When InAlO3 in R3c, no. 161 is calculated with HSE06@PBE, the calculated direct gap Eg,dir is 4.037 eV.
When the (110) surface of AlTaO4 in I41md (6.9 Å film) is calculated with HSE06@PBE, the calculated direct gap Eg,dir is 5.394 eV.